DFT results

According to DFT (PBEsol), Mo substituting for Ta in Ta2VC3 (space group C2/m) (1 in 10) has a lattice parameter along the a axis of 5.326 Å, a unit cell dimension b of 9.203 Å, a lattice parameter c of 3.077 Å, an average distance from the impurity site to the 6 nearest atoms of 2.190 Å and a relative change in mean atomic volume of -0.447 %.

At the DFT (PBE) level, Ge substituting for N in zinc-blende ScN (space group F-43m) (1 in 16) shows a lattice parameter along the a axis of 4.960 Å, an average distance from the impurity site to the 4 nearest atoms of 2.572 Å and a relative change in mean atomic volume of 4.077 %.

According to DFT (PBEsol), a Sc dopant on a Zr site (site 1 of 2) in a sheet of HfZr2TaS8 (1 in 4) has a lattice parameter along the a axis of 6.163 Å, a unit cell dimension b of 7.099 Å, a height difference Δz between the highest and lowest atoms of 2.953 Å, an average distance from the impurity site to the 6 nearest atoms of 2.551 Å and a ΔA_atom/A_atom of 1.010 %.

At the DFT (PBEsol) level, a Ga dopant on a Zr site in cubic perovskite BaZrO3 (1 in 8) shows a lattice parameter along the a axis of 4.171 Å, an average distance from the impurity site to the 6 nearest atoms of 2.058 Å and a relative change in mean atomic volume of -1.379 %.

At the DFT (PBE) level, MnSiO4 (space group Cmmm) shows a lattice parameter along the a axis of 6.167 Å, a unit cell dimension b of 6.187 Å and a lattice parameter c of 2.754 Å.

At the DFT (PBEsol) level, Ru2Ni (space group P-3m1) shows a lattice parameter along the a axis of 2.631 Å and a lattice parameter c of 6.296 Å.

At the PBE+D3(BJ) level, BiSb3S2Te4 (space group Cm) shows a lattice parameter along the a axis of 7.234 Å, a unit cell dimension b of 4.180 Å and a lattice parameter c of 19.38 Å.

According to DFT (PBEsol), a Hf dopant on an Y site (next to 1 Co) in Y2CoAgBi2 (space group R3m) (1 in 8) has a lattice parameter along the a axis of 4.629 Å, a lattice parameter c of 22.64 Å, an average distance from the dopant site to its nearest neighbor of 2.348 Å and a relative change in mean atomic volume of -0.828 %.

At the r²SCAN+rVV10 level, a N dopant on a Se site (site 1 of 2) in Mo2S2SeTe (space group P3m1) (1 in 6) shows a lattice parameter along the a axis of 3.280 Å, an average distance from the impurity site to the 3 nearest atoms of 1.988 Å and a relative change in mean atomic volume of -0.934 %.

At the PBE+D3(BJ) level, a Sb dopant on a Te site in Ga4TeSeS2 (space group P3m1) (1 in 4) shows a lattice parameter along the a axis of 3.743 Å, a lattice parameter c of 15.91 Å, an average distance from the impurity site to the 3 nearest atoms of 2.644 Å and a relative change in mean atomic volume of -0.854 %.

At the DFT (PBEsol) level, Ta5NbN6 (space group P-62m) shows a lattice parameter along the a axis of 5.180 Å, a lattice parameter c of 5.788 Å, a density of 13.36 g/cm³, a nearest-neighbor distance averaged over all atoms of 2.078 Å and a smallest interatomic separation of 2.038 Å.

According to DFT (PBEsol), zinc-blende CdS (space group F-43m) has a lattice parameter along the a axis of 5.817 Å, a density of 4.875 g/cm³, a nearest-neighbor distance averaged over all atoms of 2.519 Å and a smallest interatomic separation of 2.519 Å. In the lab, it shows a = 5.82 Å (zincblende, synthetic) and a density of 4.835 g/cm³ (sphalerite, 298 K, X-ray density).

According to r2SCAN meta-GGA, a N dopant on an O site (4-fold site) in CaRhO3 (space group Cmcm) (16.7% N) has a lattice parameter along the a axis of 3.126 Å, a unit cell dimension b of 9.829 Å, a lattice parameter c of 7.268 Å, an average distance from the impurity site to the 2 nearest atoms of 1.818 Å and a relative change in mean atomic volume of 0.157 %.

At the DFT (PBEsol) level, LiNO2 (space group Imm2) shows a lattice parameter along the a axis of 3.176 Å, a unit cell dimension b of 5.074 Å, a lattice parameter c of 4.999 Å, a density of 2.183 g/cm³, a nearest-neighbor distance averaged over all atoms of 1.502 Å and an average distance d_avg from Li to the 7 nearest atoms of 2.247 Å.

According to DFT (PBEsol), a Pd dopant on a Pt site in PtAl2 (space group I4/mmm) (under +1% of biaxial strain in the (001) plane, 1 in 8) has a lattice parameter along the a axis of 4.211 Å, a lattice parameter c of 5.822 Å, an average distance from the impurity site to the 8 nearest atoms of 2.564 Å and a relative change in mean atomic volume of -0.033 %.

According to r2SCAN meta-GGA, Cd8SSeTe6 (space group Pmm2) has a lattice parameter along the a axis of 9.093 Å, a unit cell dimension b of 9.104 Å, a lattice parameter c of 6.388 Å, a density of 5.577 g/cm³, a nearest-neighbor distance averaged over all atoms of 2.720 Å and an average distance d_avg from Cd to the 4 nearest atoms of 2.783 Å.